PBEsol predicts that monoclinic CdHg<sub>4</sub>MgSe<sub>6</sub> [C2] (m/n superlattice, m = 1, n = 1) has a calculated energy band gap of 0.65 eV.
HSE06@PBE gives a nanosheet of Bi<sub>2</sub>S<sub>3</sub> a calculated energy band gap of 1.72 eV.
rev-vdW-DF2 gives hexagonal C<sub>2</sub>SiTi [P6<sub>3</sub>mc] a calculated energy band gap of 1.16 eV.
PBE+D3(BJ) gives Li2CuHgSb2 [P3m1] (2 + 2 superlattice) a calculated energy band gap of 0.00 eV.
HSE06 gives trigonal MoS<sub>2</sub>Te<sub>2</sub>W [P3m1] a calculated energy band gap of 0.87 eV.
rev-vdW-DF2 gives a nanosheet of Br<sub>2</sub>Pb (parallel-stacked bilayer, Br on top of Br) a calculated energy band gap of 2.65 eV.
PBE gives Cd3SSeTe [Cm, #8] a calculated energy band gap of 0.42 eV.
LDA predicts that a nanosheet of HfSTe (bilayer, 180° twist, Te on top of Te) has a calculated energy band gap of 0.00 eV.
HSE06@PBE predicts that trigonal HfS<sub>2</sub>Se<sub>2</sub>Sn [P3m1] has a calculated energy band gap of 1.26 eV.
LDA gives 2H delafossite AlCuO<sub>2</sub> a calculated energy band gap of 1.93 eV.
Experimentally, Si0.5Ge0.5 (alloy, amorphous) has an optical gap of 1.43 eV (film, hydrogenated a-Si,Ge:H, about 50 at.% Ge, magnetron sputtered, Tauc plot). GFN1-xTB (tight binding) predicts that zinc blende GeSi (m/n superlattice, m = 1, n = 1) has a calculated energy band gap of 0.34 eV.
HSE03 predicts that a sheet of CuI (two layers, parallel, I over Cu) has a calculated energy band gap of 2.89 eV.